First-principles data

According to r²SCAN+rVV10, CrZn3P4 (space group P2_1/c) has a ρ of 4.45 g/cm³, an energy above the convex hull of competing phases of 73 meV atom⁻¹, an E_coh per atom of 3.15 eV per atom and a DOS(EF) of 0.12 per eV per atom. According to r2SCAN meta-GGA, ZnGeSiO5 (space group Pc) has a calculated minimum direct band gap of 4.30 eV. According to r2SCAN meta-GGA, Nb15Al3Sn2 (space group P4_2/m) has a shear modulus G of 44 GPa and an elastic modulus of 121 GPa. According to r2SCAN meta-GGA, CrB-type ScSi has a volume of 18.1 Å³ per atom. According to HSE06 fit to orders, MnF3 (space group I4_1/a) (transition: Curie) has a mean-field Curie temperature from HSE06 energy mapping of 68 K, a Curie-Weiss temperature from HSE06 energy mapping of 68 K, a spin-wave bandwidth (HSE06, total-energy mapping) of 18 meV and a spin stiffness D (HSE06, fit to magnetic orderings) of 17 meV Å². When MnF3 (C2/c) is measured, the Curie-Weiss temperature is 8 K (Curie-Weiss fit above about 50 K, magnetic susceptibility). According to r2SCAN meta-GGA, La2HfO4 (space group R-3m) has a largest site-resolved magnetic moment of 0.28 μB, a magnetisation μ0M of 0.00 T, an abs(P(EF)) of 0.00 % and an energetic preference for ferromagnetism over the lowest-lying alternative ordering of -40 meV per magnetic atom. According to HSE06 hybrid DFT, Mg8Fe2O11 (space group P-3m1) has a calculated minimum direct band gap of 2.90 eV. According to HSE06 hybrid DFT, Pt2SeS (space group P-4m2) has a volume of 20.1 Å³ per atom. According to r2SCAN meta-GGA, MgAuAl2 (space group Cmcm) has a volume of 17.9 Å³ per atom. At the HSE06 hybrid DFT level, ZrSbF7 (space group Cmme) shows a calculated minimum direct band gap of 5.08 eV. According to PBEsol+DMFT at 600 K with a fixed double counting, LuRu3B2 (space group P6/mmm) (double counting: fixed, kelvin: 600) has a smaller of the magnetic-ion shares of the valence and conduction band edge states in DMFT, taken as 0 when no gap exists or a wide band sets it of 0.00 %. At the a learned potential, on a structure that the potential relaxed and DFT didn't level, Ni2MoO5 (space group Pnma) shows a MLIP-relaxed volume (no DFT relaxation) of 12.38 Å³ per atom, a MLIP formation energy (MLIP-relaxed structure, no DFT relaxation) of -1.502 eV per atom and an energy relative to competing phases from a machine-learning potential, on a geometry optimized with the potential but not with DFT of 150 meV atom⁻¹.